Simulation summary

crystal; case; theory; remark; mean S-Rh ICOHP (added S bonded to 4 Rh) [eV]; mean S-Rh bond order ICOBI (added S bonded to 4 Rh)
Rh(100) surface carrying 13.9 adsorbed sulfur atoms per nm², with no termination before adsorption; 1.15 nm² cell; r2SCAN+rVV10; "a rebuilt layer, which a real surface needn't reach; from a provisional projection; its electronic state is in doubt; r2SCAN+rVV10's magnetism here may be an artefact"; -2.98; 0.47